Simulation summary

| Compound | Space group | Case | Functional | Shortest Mn nearest-neighbour distance [angstrom] | Distance from Mn to its farthest first-shell neighbor [angstrom] |
|---|---|---|---|---|---|
| Mn2CoGe | F-43m, No. 216 | -2% isotropic strain within the (001) plane | DFT-r2SCAN | 2.577 | 2.577 |